1. VW [P4/nmm], (100) surface, 9.2 Å film: r2SCAN+SOC work function Φ 4.05 eV